DFT (LDA) predicts that TiRuAl2 (F-43m) (-1.2% biaxial strain in the (001) plane) has a calculated lowest direct band-gap energy E_dir of 0.436 eV.
HLE17 predicts that AlGaMgSeSTe2 (No. 1) ((010)-plane biaxial strain: +0.5%) has a calculated lowest direct band-gap energy E_dir of 2.301 eV.